First-principles data

Compound, Space group, Functional, Electron effective mass [m_e]
SrAl2O4, P21, DFT-PBEsol, 0.41